Simulation summary

gaseous Si(allyl)F3⁻ (doublet, anion of: (allyl)trifluorosilane) was studied in ωB97X-D3(BJ) (remark: the ion is at best metastable), where its Hirshfeld atomic spin population of each F equals 0.01.

gaseous SiHF2I⁺ (doublet, cation of: difluoroiodosilane) was studied in ωB97X-D3(BJ), where its Hirshfeld atomic spin population of each F equals 0.01 and its Hirshfeld spin density on I equals 0.96.

gaseous HfHF3⁻ (doublet, anion of: trifluorohydridohafnium) was studied in ωB97X-D3(BJ), where its Hirshfeld atomic spin population of each F equals 0.02.